According to PBEsol, chalcopyrite silver aluminum disulfide has an enthalpy of formation of -0.8 eV atom⁻¹. At the PBEsol level, monoclinic TaNbCN in #6 shows an enthalpy of formation of -0.8 eV atom⁻¹. At the SevenNet-0 (machine-learned potential) level, trigonal AgAuYTlO4 in #156 (superlattice period 1 + 1) shows an enthalpy of formation of -1.4 eV atom⁻¹. According to PBEsol+D3(BJ), monoclinic Al3Ga3P4As2 in #8 (superlattice period 2 + 2) (remark: doubtful: it includes the strain energy of another functional's geometry) has an enthalpy of formation of -0.4 eV atom⁻¹. At the MACE-MPA-0+D3(BJ) (machine-learned potential) level, a freestanding sheet of ordered GaTe0.5Se0.5 shows an enthalpy of formation of -0.4 eV atom⁻¹. At the PET-MAD-S 1.6 (machine-learned potential) level, monoclinic HfZrTi2Si2Ge2 in #6 (superlattice period 1 + 1) shows an enthalpy of formation of -0.8 eV atom⁻¹. According to PET-OMAD-S (machine-learned potential), orthorhombic TiMo2RuN2 in #44 has an enthalpy of formation of -0.6 eV atom⁻¹. According to SCAN, rhombohedral Pt3Pb2TeS in #160 (remark: doubtful: it includes the strain energy of another functional's geometry) has an enthalpy of formation of -0.3 eV atom⁻¹. According to PET-OMat-S (machine-learned potential), trigonal Ti2NbVCr2N6 in #164 (superlattice period 2 + 2) has an enthalpy of formation of -1.1 eV atom⁻¹. At the r²SCAN level, orthorhombic In6PNAs4 in #25 (superlattice period 1 + 1) (remark: doubtful: it includes the strain energy of another functional's geometry) shows an enthalpy of formation of -0.3 eV atom⁻¹. According to rSCAN, orthorhombic ordered TaAs0.5P0.5 in #44 has an enthalpy of formation of -0.8 eV atom⁻¹. According to SevenNet-l3i5 (machine-learned potential), tetragonal TaNbO4F2 in #123 (superlattice period 1 + 1) has an enthalpy of formation of -2.8 eV atom⁻¹.